Simulation summary

Within WC, Ba1 Pb1 Se2 [P4/mmm, No. 123] is found to have a me* of 0.16 m_e.

half-Heusler HfRhAs [F-43m, No. 216] was studied in hybrid DFT (HSE06), where its computed band-gap energy equals 1.0 eV.